DFT results

tetragonal RaFeCm2S5 (space group I4cm) by r2SCAN → nearest neighbours (Fe–S) 2.25 Å, nearest neighbours (Cm–S) 2.76 Å, nearest neighbours (Ra–S) 3.39 Å